DFT results

With vdW-DF-cx, we obtain for Pd5Sn in Cmmm a DOS within ~0.4 eV of E_F of 0.773 states/eV per atom.